Computed values

According to r2SCAN meta-GGA, ScVMn4 [R3m] has a resistivity times mean free path along worst axis of 17.6 ×10⁻¹⁶ Ω m² and a spin polarisation of current of 66 %. According to r2SCAN meta-GGA, Sr2Pd5Si3 [Ibam] has a resistivity times mean free path along worst axis of 37.6 ×10⁻¹⁶ Ω m². According to r2SCAN meta-GGA, Ca2Ir3GaGe4 [P-4m2] has a resistivity times mean free path along worst axis of 33.3 ×10⁻¹⁶ Ω m². At the r2SCAN meta-GGA level, HfZrInC [R3m] shows a resistivity times mean free path along worst axis of 159 ×10⁻¹⁶ Ω m². According to r2SCAN meta-GGA, ZnGaAl [C2/m] has a resistivity times mean free path along worst axis of 9.36 ×10⁻¹⁶ Ω m². At the r2SCAN meta-GGA level, Ti4CuGaN2 [P-6m2] shows a resistivity times mean free path along worst axis of 20.2 ×10⁻¹⁶ Ω m². According to r2SCAN meta-GGA, Y3Mg2Pt3In [Amm2] has a resistivity times mean free path along worst axis of 31.6 ×10⁻¹⁶ Ω m². According to r2SCAN meta-GGA, Y2Cu2Ga3 [Cmcm] has a resistivity times mean free path along worst axis of 21.5 ×10⁻¹⁶ Ω m². At the r2SCAN+rVV10 level, Rb2NaZnBi2 [Ibam] shows a resistivity times mean free path along worst axis of 258 ×10⁻¹⁶ Ω m² and a spin polarisation of current of -20 %. According to r2SCAN meta-GGA, BaLa2Mg [P4mm] has a resistivity times mean free path along worst axis of 31.5 ×10⁻¹⁶ Ω m² and a spin polarisation of current of 11 %. According to r2SCAN meta-GGA, La2In5Ge [Pbam] has a resistivity times mean free path along worst axis of 18.7 ×10⁻¹⁶ Ω m². According to r2SCAN+rVV10, La3Y2ScTe6 [C2/m] has a resistivity times mean free path along worst axis of 17.0 ×10⁻¹⁶ Ω m². At the r2SCAN+rVV10 level, Ba8RhPt3 [R-3m] shows a resistivity times mean free path along worst axis of 45.6 ×10⁻¹⁶ Ω m². At the r2SCAN+rVV10 level, Nb2Se [P4/nmm] shows a resistivity times mean free path along worst axis of 39.3 ×10⁻¹⁶ Ω m². At the r2SCAN meta-GGA level, RhPt2Ga8 [C2/m] shows a resistivity times mean free path along worst axis of 18.5 ×10⁻¹⁶ Ω m². At the r2SCAN meta-GGA level, HfZr2Pd5 [Pbam] shows a resistivity times mean free path along worst axis of 21.2 ×10⁻¹⁶ Ω m². According to r2SCAN meta-GGA, TmPt2B [P6_222] has a resistivity times mean free path along worst axis of 71.9 ×10⁻¹⁶ Ω m². According to r2SCAN meta-GGA, Sc2MnCo5B2 [P4/mbm] has a resistivity times mean free path along worst axis of 58.3 ×10⁻¹⁶ Ω m². At the r2SCAN meta-GGA level, La2PdPt4Al3 [P-4m2] shows a resistivity times mean free path along worst axis of 32.0 ×10⁻¹⁶ Ω m². At the r2SCAN meta-GGA level, Ag2Au5Al3 [C2/c] shows a resistivity times mean free path along worst axis of 19.0 ×10⁻¹⁶ Ω m². According to r2SCAN+U, AgNiTc2O8 [C2/m] has a resistivity times mean free path along worst axis of 125 ×10⁻¹⁶ Ω m² and a spin polarisation of current of -100 %. At the r2SCAN meta-GGA level, ThCuPO [P4/nmm] shows a resistivity times mean free path along worst axis of 718 ×10⁻¹⁶ Ω m². At the r2SCAN meta-GGA level, YCoSi2 [Cmcm] shows a resistivity times mean free path along worst axis of 33.3 ×10⁻¹⁶ Ω m². According to r2SCAN meta-GGA, HoIrSn [P-62m] has a resistivity times mean free path along worst axis of 26.1 ×10⁻¹⁶ Ω m².